1. Na₂Ag(CO₃)₂ (space group P2₁/c, monoclinic): r2SCAN shifted to the HSE06 gap long-wavelength index of refraction 1.80, optical permittivity ε_opt 3.22, index of refraction at 589 nm 2.01, birefringence in the long-wavelength limit 0.306, birefringence Δn at 589 nm 0.473, E_onset (direct absorption, α = 1/μm) 2.19 eV
2. SnSi₂Te₆ (space group C2/c, monoclinic): r2SCAN+rVV10 shifted to the HSE06 gap long-wavelength index of refraction 3.92, optical permittivity ε_opt 15.4, index of refraction at 589 nm 4.02, birefringence in the long-wavelength limit 0.745, birefringence Δn at 589 nm 0.690, E_onset (direct absorption, α = 1/μm) 0.89 eV
3. AgPb(CO3)2 (space group C2/c): r2SCAN shifted to the HSE06 gap long-wavelength index of refraction 2.61, optical permittivity ε_opt 6.82, index of refraction at 589 nm 1.49, birefringence in the long-wavelength limit 1.151, birefringence Δn at 589 nm 0.293, E_onset (direct absorption, α = 1/μm) 1.49 eV
4. Cs2Pb2S3 (space group P21/c): r2SCAN+rVV10 shifted to the HSE06 gap long-wavelength index of refraction 2.38, optical permittivity ε_opt 5.68, index of refraction at 589 nm 2.68, birefringence in the long-wavelength limit 0.209, birefringence Δn at 589 nm 0.354, E_onset (direct absorption, α = 1/μm) 2.33 eV
5. KBr4 (space group P-1): r2SCAN+rVV10 shifted to the HSE06 gap long-wavelength index of refraction 2.35, optical permittivity ε_opt 5.54, index of refraction at 589 nm 2.78, birefringence in the long-wavelength limit 1.209, birefringence Δn at 589 nm 1.826, E_onset (direct absorption, α = 1/μm) 2.73 eV
6. LaInO₃ (space group P2₁/m, monoclinic): r2SCAN shifted to the HSE06 gap long-wavelength index of refraction 1.94, optical permittivity ε_opt 3.76, index of refraction at 589 nm 1.98, birefringence in the long-wavelength limit 0.089, birefringence Δn at 589 nm 0.095, constringence 31
7. CaAgP (space group P2₁/m, monoclinic): r2SCAN shifted to the HSE06 gap long-wavelength index of refraction 3.39, optical permittivity ε_opt 11.5, index of refraction at 589 nm 3.88, birefringence in the long-wavelength limit 0.116, birefringence Δn at 589 nm 0.845, E_onset (direct absorption, α = 1/μm) 1.01 eV
8. Na₂Sc₂USe₆ (space group C2/m, monoclinic): r2SCAN+rVV10 shifted to the HSE06 gap long-wavelength index of refraction 2.39, optical permittivity ε_opt 5.69, index of refraction at 589 nm 2.55, birefringence in the long-wavelength limit 0.242, birefringence Δn at 589 nm 0.343, E_onset (direct absorption, α = 1/μm) 2.38 eV